When Hf0.5Zr0.5O2 (polar orthorhombic, No. 29) doped with Y and Ta on 6.25% and 6.25% of the cation sites respectively ((001) film at +2% biaxial strain, one quasi-random Hf14Zr14Y2Ta2O64 cell) is calculated with PBEsol (remark: not checked against measurements), the calculated energy gap (counting any defect levels) is 3.69 eV.